Simulation summary

Crystal  Symmetry  Case  Functional  Remark  Result
Si(100)-(2×1) with every dimer capped by one OH and one H, the OH groups aligned on one side of the row  -  surface O atom (bonded to Si, and to C of the adsorbate; level with the adsorbate-free surface's top heavy atom) beside reacted CF2 (turned into CHF2 (with H from the slab, on O)), surface coverage 0.85 nm⁻²  r²SCAN+rVV10  other products may be lower  internuclear distance of the oxygen-silicon bond 1.69 Å; r(O_surf–C_ads) 1.36 Å
dehydrated amorphous SiO2 surface exposing strained silicon atoms and bearing 1.4 free OH groups per square nanometer  -  surface O atom (bonded to Si, and to Hf of the adsorbate; 0.3 Å below the adsorbate-free surface's top heavy atom; one of 2 alike) beside reacted Hf(OMe)4 (split into C3H9HfO3 (on O and Si) and CH3O (on Si)), surface coverage 0.69 nm⁻²  r²SCAN+rVV10  one small patch, and a learned potential made the glass; the surface is metastable, as it has a lower form; other products may be lower  internuclear distance of the oxygen-silicon bond 1.58 Å; r(O_surf–Hf_ads) 2.03 Å
beta-silicon nitride  P63/m  defect pair of an oxygen interstitial and an oxygen interstitial (O(i)–O(i)), q = 0, point group C1  RPBE at r²SCAN's lattice  further local modes may be missing  2nd-shortest O-Si bond distance at the defect site 1.616 Å; shortest O–Si bond length at the defect 1.594 Å; N–N bond length at the defect 1.256 Å